Q: What does r²SCAN give for wz-ZnO with a cation-site Sr concentration of 25% (zero stress, single Zn$_{36}$Sr$_{12}$O$_{48}$ SQS, homogeneous polarization switching via the nonpolar h-BN-like phase) (remark: the same calculation in r2SCAN+rVV10 missed its lab check; real films switch at far lower fields)?
A: The intrinsic coercive field from the maximum slope of the switching path, forward is 20.4 MV/cm and the intrinsic switching field from the maximum slope of the energy path, backward is 19.6 MV/cm.

Q: What does r²SCAN give for yttrium- and gadolinium-doped Pca2_1 Hf$_{0.5}$Zr$_{0.5}$O$_2$ with the two dopants on 3.12% and 3.12% of the cation sites respectively and 1.56% of the O sites vacant for charge compensation (cell relaxed to zero stress, single Hf$_{15}$Zr$_{15}$YGdO$_{63}$ SQS, all units switched together via the tetragonal structure) (remark: the same calculation in r2SCAN+rVV10 missed its lab check; real films switch at far lower fields)?
A: The intrinsic coercive field from the maximum slope of the switching path, forward is 11.9 MV/cm and the intrinsic switching field from the maximum slope of the energy path, backward is 8.3 MV/cm.

Q: What does DFT-LDA give for wz-Al$_{0.75}$Sc$_{0.25}$N with a cation-site B concentration of 12.5% (zero stress, single Al$_{30}$Sc$_{12}$B$_6$N$_{48}$ SQS, homogeneous polarization switching via the nonpolar h-BN-like phase) (remark: the same calculation in r2SCAN+rVV10 missed its lab check; real films switch at far lower fields)?
A: The intrinsic coercive field from the maximum slope of the switching path, forward is 15.1 MV/cm and the intrinsic switching field from the maximum slope of the energy path, backward is 15.3 MV/cm.

Task: estimate the r²SCAN+rVV10 result for Hf$_{0.5}$Zr$_{0.5}$O$_2$ (polar orthorhombic Pca2₁) doped with Mg on 3.12% of the cation sublattice and charge-balanced by vacancies on 1.56% of O sites ((111) layer under equibiaxial strain of -3%, one Zr$_{16}$Hf$_{15}$MgO$_{63}$ special quasi-random cell, domain-wall-free switching with interchange of spacer and polar sublayers) (remark: this method missed its lab check; real films switch at far lower fields).
Answer: intrinsic coercive field from the maximum slope of the switching path, forward 8.7 MV/cm and intrinsic switching field from the maximum slope of the energy path, backward 5.9 MV/cm

Q: What does GGA-PBEsol give for Mg/Ti co-substituted wurtzite AlN with cation-site fractions of 4.17% Mg and 4.17% Ti (zero stress, single Al$_{44}$Mg$_2$Ti$_2$N$_{48}$ SQS, homogeneous polarization switching via the nonpolar h-BN-like phase) (remark: the same calculation in r2SCAN+rVV10 missed its lab check; real films switch at far lower fields)?
A: The intrinsic coercive field from the maximum slope of the switching path, forward is 23.3 MV/cm and the intrinsic switching field from the maximum slope of the energy path, backward is 23.0 MV/cm.

Task: estimate the r²SCAN result for Ti-doped polar orthorhombic ZrO$_2$ (Pca2₁) with Ti on 6.25% of cation sites ((001) layer under equibiaxial strain of -2%, one Zr$_{30}$Ti$_2$O$_{64}$ special quasi-random cell, domain-wall-free switching with interchange of spacer and polar sublayers) (remark: the same calculation in r2SCAN+rVV10 missed its lab check; real films switch at far lower fields).
Answer: intrinsic coercive field from the maximum slope of the switching path, forward 11.1 MV/cm and intrinsic switching field from the maximum slope of the energy path, backward 11.2 MV/cm

Q: What does r²SCAN give for Y,F-codoped polar orthorhombic HfO$_2$ (Pca2₁) with Y on 6.25% of cation sites and F on 3.12% of anion sites (no applied stress, one quasirandom Hf$_{30}$Y$_2$O$_{62}$F$_2$ supercell, single-domain homogeneous reversal, Pbcm-mediated, O crossing from one side of the cation planes to the other) (remark: the same calculation in r2SCAN+rVV10 missed its lab check; real films switch at far lower fields)?
A: The intrinsic coercive field from the maximum slope of the switching path, forward is 18.0 MV/cm and the intrinsic switching field from the maximum slope of the energy path, backward is 18.0 MV/cm.

Q: What does r²SCAN+rVV10 give for polar orthorhombic (Pca21) HfO2 with Ba on 3.12% of the cation sites and compensating vacancies on 1.56% of the O sites ((001) film at -1% biaxial strain, one quasi-random Hf31BaO63 cell, uniform polarization reversal through the tetragonal structure) (remark: this method missed its lab check; real films switch at far lower fields)?
A: The intrinsic coercive field from the maximum slope of the switching path, forward is 17.7 MV/cm and the intrinsic switching field from the maximum slope of the energy path, backward is 9.6 MV/cm.

Q: What does GGA-PBEsol give for Hf$_{0.5}$Zr$_{0.5}$O$_2$ (polar orthorhombic Pca2₁) doped with Gd on 6.25% of the cation sublattice and charge-balanced by vacancies on 1.56% of O sites ((111) epitaxial film, biaxial strain of +2%, alloy modelled by one Hf$_{15}$Zr$_{15}$Gd$_2$O$_{63}$ SQS, spatially uniform switching via a tetragonal structure) (remark: the same calculation in r2SCAN+rVV10 missed its lab check; the tetragonal structure is distorted; real films switch at far lower fields)?
A: The intrinsic coercive field from the maximum slope of the switching path, forward is 9.1 MV/cm and the intrinsic switching field from the maximum slope of the energy path, backward is 6.3 MV/cm.

Task: estimate the r²SCAN result for wz-GaN with a cation-site Yb concentration of 8.33% (zero stress, single Ga$_{44}$Yb$_4$N$_{48}$ SQS, homogeneous polarization switching via the nonpolar h-BN-like phase) (remark: the same calculation in r2SCAN+rVV10 missed its lab check; real films switch at far lower fields).
Answer: intrinsic coercive field from the maximum slope of the switching path, forward 35.3 MV/cm and intrinsic switching field from the maximum slope of the energy path, backward 35.3 MV/cm

Task: estimate the DFT-LDA result for wz-GaN with a cation-site Lu concentration of 50% (zero stress, single Ga$_{24}$Lu$_{24}$N$_{48}$ SQS, homogeneous polarization switching via the nonpolar h-BN-like phase) (remark: the same calculation in r2SCAN+rVV10 missed its lab check; real films switch at far lower fields).
Answer: intrinsic coercive field from the maximum slope of the switching path, forward 11.6 MV/cm and intrinsic switching field from the maximum slope of the energy path, backward 11.3 MV/cm

Q: What does GGA-PBEsol give for wz-ZnO with a cation-site Cd concentration of 33.3% (zero stress, single Zn$_{32}$Cd$_{16}$O$_{48}$ SQS, homogeneous polarization switching via the nonpolar h-BN-like phase) (remark: the same calculation in r2SCAN+rVV10 missed its lab check; real films switch at far lower fields)?
A: The intrinsic coercive field from the maximum slope of the switching path, forward is 15.7 MV/cm and the intrinsic switching field from the maximum slope of the energy path, backward is 15.8 MV/cm.

Q: What does GGA-PBEsol give for wurtzite AlN with Sc on 41.7% of the cation sites (stress-free, one quasi-random Al28Sc20N48 cell, uniform polarization reversal through the layered hexagonal structure) (remark: the same calculation in r2SCAN+rVV10 missed its lab check; probably an upper bound; real films switch at far lower fields)?
A: The intrinsic coercive field from the maximum slope of the switching path, forward is 4.3 MV/cm and the intrinsic switching field from the maximum slope of the energy path, backward is 4.5 MV/cm.

Task: estimate the GGA-PBEsol result for wurtzite Al$_{0.75}$Sc$_{0.25}$N in which Ca replaces 6.25% of the cations and 2.08% of the N sites are left vacant for charge compensation (zero stress, single Al$_{33}$Sc$_{12}$Ca$_3$N$_{47}$ SQS, homogeneous polarization switching via the nonpolar h-BN-like phase) (remark: the same calculation in r2SCAN+rVV10 missed its lab check; real films switch at far lower fields).
Answer: intrinsic coercive field from the maximum slope of the switching path, forward 11.9 MV/cm and intrinsic switching field from the maximum slope of the energy path, backward 8.8 MV/cm

Q: What does DFT-LDA give for Ce-doped polar orthorhombic HfO$_2$ (Pca2₁) with Ce on 6.25% of cation sites (all stresses relaxed to zero, one SQS model Hf$_{30}$Ce$_2$O$_{64}$, homogeneous (not domain-wall) switching with polar and spacer layers swapped) (remark: the same calculation in r2SCAN+rVV10 missed its lab check; another path to the same state is lower; real films switch at far lower fields)?
A: The intrinsic coercive field from the maximum slope of the switching path, forward is 20.7 MV/cm and the intrinsic switching field from the maximum slope of the energy path, backward is 20.7 MV/cm.

Task: estimate the GGA-PBEsol result for Hf$_{0.5}$Zr$_{0.5}$O$_2$ (polar orthorhombic Pca2₁) doped with La on 6.25% of the cation sublattice and charge-balanced by vacancies on 1.56% of O sites (cell relaxed to zero stress, single Hf$_{15}$Zr$_{15}$La$_2$O$_{63}$ SQS, all units switched together via the tetragonal structure) (remark: the same calculation in r2SCAN+rVV10 missed its lab check; the tetragonal structure is distorted; real films switch at far lower fields).
Answer: intrinsic coercive field from the maximum slope of the switching path, forward 16.9 MV/cm and intrinsic switching field from the maximum slope of the energy path, backward 7.5 MV/cm